Calculated properties

## ZrSnSi2Se6 in #149
r2SCAN+rVV10 results
density: 4.68 g/cm³
E_compound − E_competing phases: 34 meV atom⁻¹
cohesive energy: 4.29 eV atom⁻¹

## InBi3 in #229
r2SCAN+rVV10 results
density: 9.61 g/cm³
E_compound − E_competing phases: 63 meV atom⁻¹
cohesive energy: 2.53 eV atom⁻¹
DOS at the Fermi level: 0.57 per eV per atom

## CaZr2O2N2 in #36
rev-vdW-DF2 results
density: 5.24 g/cm³

## orthorhombic Bi4Ti3O12 in #41
r2SCAN results
density: 7.93 g/cm³
E_compound − E_competing phases: -16 meV atom⁻¹
cohesive energy: 5.30 eV atom⁻¹
experiment: density 7.85 g/cm³ (orthorhombic)

## Ni3In2SbO8 in R-3m
r2SCAN results
density: 6.49 g/cm³
E_compound − E_competing phases: 99 meV atom⁻¹
cohesive energy: 4.54 eV atom⁻¹
DOS at the Fermi level: 0.16 per eV per atom

## GeSbTe in P-3m1
r2SCAN+rVV10 results
density: 6.03 g/cm³
E_compound − E_competing phases: 36 meV atom⁻¹
cohesive energy: 3.16 eV atom⁻¹
DOS at the Fermi level: 0.02 per eV per atom

## Hf2Zr6Re in #148, non-spin-polarized
r2SCAN results
density: 9.18 g/cm³
cohesive energy: 6.09 eV atom⁻¹
DOS at the Fermi level: 1.224 per eV per atom

## Sn5Sb6 in P4/nmm
r2SCAN results
density: 6.72 g/cm³
E_compound − E_competing phases: 34 meV atom⁻¹
cohesive energy: 2.85 eV atom⁻¹
DOS at the Fermi level: 0.35 per eV per atom

## TiNbTe in #129
r2SCAN+rVV10 results
density: 6.95 g/cm³
cohesive energy: 5.22 eV atom⁻¹
DOS at the Fermi level: 0.782 per eV per atom

## GaSbTe in #166
HSE06+D3 results
density: 6.12 g/cm³
E_compound − E_competing phases: 48 meV atom⁻¹

## Hf2N2Te in #71
r2SCAN results
density: 8.90 g/cm³
cohesive energy: 6.56 eV atom⁻¹

## B2 YRh in #221
r2SCAN results
density: 7.98 g/cm³
E_compound − E_competing phases: -81 meV atom⁻¹
cohesive energy: 5.65 eV atom⁻¹
DOS at the Fermi level: 0.43 per eV per atom

## WRu2 in Cmcm
r2SCAN results
density: 14.94 g/cm³
E_compound − E_competing phases: 102 meV atom⁻¹
cohesive energy: 6.80 eV atom⁻¹
DOS at the Fermi level: 0.94 per eV per atom

## HfTaNb2 in Fm-3m
r2SCAN results
density: 11.99 g/cm³
E_compound − E_competing phases: 87 meV atom⁻¹
cohesive energy: 6.71 eV atom⁻¹
DOS at the Fermi level: 1.67 per eV per atom

## Be3SiAs2Te2 in #122
r2SCAN+rVV10 results
density: 4.67 g/cm³
E_compound − E_competing phases: 20 meV atom⁻¹
cohesive energy: 3.81 eV atom⁻¹

## Ca4TlPb3 in #123
r2SCAN results
density: 6.87 g/cm³
E_compound − E_competing phases: 17 meV atom⁻¹
cohesive energy: 2.98 eV atom⁻¹
DOS at the Fermi level: 0.50 per eV per atom

## Co5CdIn10 in P2/m
r2SCAN results
density: 8.18 g/cm³
E_compound − E_competing phases: 46 meV atom⁻¹
cohesive energy: 3.01 eV atom⁻¹

## CuPtO2 in #47
r2SCAN+U results
density: 10.10 g/cm³
E_compound − E_competing phases: 75 meV atom⁻¹
DOS at the Fermi level: 0.31 per eV per atom

## Mo2Mn3Ge3 in #193
r2SCAN results
density: 7.73 g/cm³
cohesive energy: 4.21 eV atom⁻¹
DOS at the Fermi level: 0.386 per eV per atom

## ReTeS in #216
r2SCAN+rVV10 results
density: 8.98 g/cm³
E_compound − E_competing phases: -30 meV atom⁻¹
cohesive energy: 4.97 eV atom⁻¹

## Sb4TeSe5 in #11
r2SCAN+rVV10 results
density: 5.87 g/cm³
E_compound − E_competing phases: 13 meV atom⁻¹
cohesive energy: 2.97 eV atom⁻¹

## Rb2BaPdV2O8 in P-1
r2SCAN+rVV10 results
density: 4.74 g/cm³
E_compound − E_competing phases: 34 meV atom⁻¹
cohesive energy: 5.34 eV atom⁻¹

## YAuO2 in P2/c
r2SCAN results
density: 8.29 g/cm³
E_compound − E_competing phases: 127 meV atom⁻¹
cohesive energy: 5.68 eV atom⁻¹

## MoTeCl3O2F3 in Cm
r2SCAN+rVV10 results
density: 3.79 g/cm³
E_compound − E_competing phases: 41 meV atom⁻¹
cohesive energy: 3.85 eV atom⁻¹